Computed values

[r2SCAN+rVV10//rev-vdW-DF2] the reaction MoH(Cp)* → Mo(Cp)* + H* on Mo(111) (remark: this method puts whole depositions too far uphill): reaction energy (each species adsorbed separately) = -0.15 eV
[rev-vdW-DF2 with spin-orbit coupling] antiparallel bilayer PtS2 with AbC AcB stacking, under 2 GPa of vertical compressive stress, atomic planes lettered upward, capitals mark anions (remark: not checked against measurements): valence band maximum relative to the vacuum above (at 0.23 of the way from Γ to K) = -5.809 eV, share of the valence band maximum on layer 1 from the bottom = 56 %, share of the valence band maximum on layer 2 from the bottom = 44 %, conduction band minimum relative to the vacuum above (at 0.50 of the way from Γ to M) = -4.890 eV, share of the conduction band minimum on layer 1 from the bottom = 36 %, share of the conduction band minimum on layer 2 from the bottom = 64 %
[r2SCAN+rVV10//rev-vdW-DF2] surface reaction NH3_ads + F_ads → NH2_ads + HF_ads on Al-terminated Al3Ti(110) (remark: not checked against measurements): reaction energy (each species adsorbed separately) = 1.09 eV
[DD-PBE0 on HSE06 geometries] baddeleyite-type HfO2, substitutional indium on the hafnium site (In(Hf)), charge 0, spin 1/2, about C1 symmetry, nucleus: In with 7 O at 2.09 to 2.49 Å, part of the defect, 2.49 Å from the atom with the most spin (remark: a lower, rearranged state exists): quadrupole coupling eQVzz/h of ¹¹⁵In = 166 MHz, net spin on the atom (in its Voronoi cell) = 0.001 electrons
[r2SCAN+rVV10] one Ga atom on free-standing pristine monolayer 1T-PtSe2 (remark: not checked against measurements; a trap on the path costs more to leave): barrier to pass through the sheet from where it lands = 1.46 eV
[r2SCAN + spin-orbit coupling + Boltzmann transport with a constant mean free path] CsCl-type HfRu, r²SCAN geometry (remark: the same calculation in r2SCAN missed its lab check): ordinary weak-field Hall coefficient at 295 K (negative if electron-like) = 4.12 ×10⁻¹⁰ m³/C
[r²SCAN] amorphous indium gallium zinc oxide with an atomic ratio of In:Ga:Zn = 1:1:4, Zn atom (bonded to 4 O; 2.92 Å from the defect) at an O vacancy (charge +2; the missing O was bonded to 2 In and 2 Zn; nearest metals Zn at 2.4 Å, In at 2.4 Å, In at 2.4 Å, Zn at 2.9 Å and Zn at 3.4 Å) (remark: not checked against measurements; a learned potential made the glass; without the cell's charged background, about 0.2 eV higher per unit of positive charge; with the core hole its sign may differ): initial-state Zn 1s binding-energy shift (relative to its element's mean in the defect-free film) = 0.09 eV, initial-state Zn 1s binding-energy shift (relative to the same atom without the defect) = 0.03 eV
[ωB97M-V//r2SCAN+rVV10] non-crystalline HfOF2, reaction Hf(hfac)2* + 2 F* → Hf vacancy + HfF2(hfac)2(g) at a top Hf atom (originally bonded to 6 F), 1.39 nm² supercell (remark: not checked against measurements; a state may be metastable; crowded by its periodic images; one site of one small amorphous model): desorption energy of the etch product = 3.17 eV
[r²SCAN] amorphous Ga2O3 (a-Ga2O3), O atom (bonded to 3 Ga at 1.91 to 2.02 Å), non-defective cell, melt-quench realization 2 (remark: such values missed their lab check; a learned potential made the glass): quadrupole coupling C_Q of ¹⁷O = 5.49 MHz, field-gradient asymmetry η = 0.52
[PBEsol] Ba1 Bi2 Pd2 (No. 11), at the r2SCAN equilibrium geometry, lattice constants ordered b < a < c (remark: without dispersion, so weakly bound layers or chains may lie too far apart): product ρλ of resistivity and mean free path (constant mean free path, from the conductivity's mean over directions) = 18.5 ×10⁻¹⁶ Ω m²
[r²SCAN] amorphous In2O3 (a-In2O3), In atom (bonded to 5 O; 3.64 Å from the defect) at an O vacancy (charge +2; the missing O was bonded to 3 In; nearest metals In at 2.5 Å, In at 2.7 Å, In at 2.8 Å, In at 2.9 Å and In at 3.6 Å) (remark: not checked against measurements; a learned potential made the glass; without the cell's charged background, about 0.2 eV higher per unit of positive charge; with the core hole its sign may differ): initial-state In 1s binding-energy shift (relative to its element's mean in the defect-free film) = 0.33 eV, initial-state In 1s binding-energy shift (relative to the same atom without the defect) = 0.02 eV
[r2SCAN-D4//ωB97X-D3(BJ)] the gas-phase dissociative ionization e⁻ + IrBr(CO)3 → IrBr(CO)2⁺ + CO + 2 e⁻ (remark: not checked against measurements): thermochemical threshold energy at 0 K = 10.87 eV
[HISS] Si dangling bond (backed by one Ge, one O and one Si) with added CH3 near the interface of HfO2/SiO2 on Si0.75Ge0.25(001) strained to Si, depth 0.6 Å in Si0.75Ge0.25 from interface 1, upper Si0.75Ge0.25(001)/SiO2 interface (remark: one site in one model; shallow levels aren't counted; a lower structure may be missing): stable charge across the gap of Si0.75Ge0.25 = 0.00 e
[ωB97M-V//ωB97X-D3(BJ)] cleavage of the CF2–Cl bond in gas-phase CF2Cl (remark: not checked against measurements): bond dissociation energy at 0 K = 2.01 eV
[transition-state theory with Eckart tunneling on ωB97M-V//ωB97X-D3(BJ) (ωB97X-V for some structures)] homogeneous gas reaction in which MoCl4 and SiH2Cl2 swap ligands to yield MoHCl3 and SiHCl3 (remark: not checked against measurements): log10 of the reaction probability per collision (100 °C, high-pressure limit) = -17.7, log10 of the reaction probability per collision (200 °C, high-pressure limit) = -15.1, log10 of the reaction probability per collision (300 °C, high-pressure limit) = -13.4, log10 of the reaction probability per collision (400 °C, high-pressure limit) = -12.2
[HSE06] polar orthorhombic (Pca21) HfO2 with Ti on 12.5% of the cation sites, stress-free, one quasi-random Hf28Ti4O64 cell (remark: not checked against measurements): Hill bulk modulus = 137 GPa, Hill shear modulus = 99 GPa
[PBEsol ΔSCF on r2SCAN+rVV10 geometries] α-SiO2(0001) (quartz) with 9.7 geminal Si–OH groups per nm², C atom (bonded to 2 H, C and Al; one of 3 alike) of intact adsorbed AlEt3, at a coverage of 0.70/nm² (remark: its lab check passed, but had no case like this): core-level C 1s binding energy (from the vacuum level of the adsorbate-free surface, calibrated to one measured line) = 288.47 eV
[HSE06 ΔSCF on r2SCAN geometries] amorphous InGaZnO4 (a-InGaZnO4), In atom (neighbours O at 2.02, 2.05, 2.06, 2.08 and 2.63 Å; nearest metal Ga at 3.14 Å), non-defective cell, melt-quench realization 7 (remark: not checked against measurements; a learned potential made the glass): core-level In 3d binding-energy shift (relative to its element's mean in the defect-free film) = -0.28 eV
[LAK on r2SCAN geometries] amorphous indium gallium zinc oxide with an atomic ratio of In:Ga:Zn = 2:1:2, In atom (bonded to 6 O; 2.80 Å from the defect) at interstitial H (charge -1; as a hydroxyl; nearest metals Zn at 2.4 Å, Ga at 2.5 Å, Ga at 2.6 Å, In at 2.8 Å and Ga at 2.8 Å) (remark: such values missed their lab check, which had only other elements; a learned potential made the glass; the structure isn't a minimum in HSE06; it may ionize in a larger cell; metals trap two of the electrons, and in HSE06 such forms are almost never as stable as charge +1; includes a lasting rearrangement of the glass): quadrupole coupling C_Q of ¹¹⁵In = 184 MHz
[ωB97M-V/SMD//B3LYP-D4] the second intermediate in the aqueous cleavage of the Si-O bond of Si(OSiH3)2(OH)-OSiH3 (a cluster model of SiO2) by HF, 3 further explicit waters, etchant at 1 mol/L, associative path; at this point: adduct: Si-O Wiberg bond order (bond to the leaving group) = 0.35, intrinsic atomic orbital charge on the central Si = 1.93 e, intrinsic atomic orbital charge on the leaving O = -0.85 e, Si-F Wiberg bond order (new bond) = 0.53
[scalar-relativistic Hartree-Fock] isolated neutral Si–V atom pair, lowest state found, head-on (180° c.m. scattering), c.m. energies (remark: not checked against measurements): distance of closest approach (at 1000 eV) = 0.4407 Å, distance of closest approach (at 3000 eV) = 0.2883 Å
[r²SCAN] amorphous In-Ga-Zn oxide (In:Ga:Zn = 10:1:1), In atom (bonded to 6 O; 3.87 Å from the defect) at an O vacancy holding two H (charge +2; as one H on metal and a hydroxyl; the missing O was bonded to 3 In and 1 Zn; nearest metals In at 1.9 Å, In at 2.3 Å, Zn at 2.6 Å, In at 2.8 Å and In at 3.4 Å) (remark: such values missed their lab check, which had only other elements; a learned potential made the glass): quadrupole coupling C_Q of ¹¹⁵In = -348 MHz, field-gradient asymmetry η = 0.24
[r²SCAN] Ti (No. 194), vacancy-mediated silicon diffusion, occupying the Ti lattice site, associated with a missing Ti atom: magnetic moment of Si (in the lowest state) = 0.01 μB, relaxation volume (in the lowest state) = -13.4 Å³, shortest Si-Ti distance (in the lowest state) = 2.74 Å
[r2SCAN+rVV10] ZrO2 in the polar orthorhombic phase (space group Pca2_1, No. 29) with uncompensated V_O on 3.12% of O sites, (001)-oriented layer strained -2% along both in-plane axes, Zr32O62 cell (remark: not checked against measurements): mean static permittivity (at fixed strain) = 23.6, static permittivity normal to the film (at fixed strain) = 25.9, mean optical permittivity = 5.51, static permittivity along the long axis a (at fixed strain) = 20.5, static permittivity along b (at fixed strain) = 24.4, static permittivity along the polar axis c (at fixed strain) = 25.9